DFT results

formula; symmetry; case; theory; remark; result
Na₆STeCl₂; C2, #5; -; PET-OMat-S (machine-learned potential); without LO-TO splitting; maximum zone-center phonon frequency (no LO-TO splitting) 280 cm-1
LuNbSe6; -; sheet; r²SCAN; doubtful; electron work function 5.70 eV
Mn₂FeO₆; -; two-dimensional (2D) nanosheet; PBE; not the ground state; "DOS near E_F (about ±0.2 eV) 0.543 states/eV per atom; spin polarization around the Fermi energy -100 %; maximum local spin moment 2.647 Bohr magnetons"
CoNi2Cu2; R3m; at 10 GPa; LDA; -; net magnetization 0.40 Bohr magnetons per atom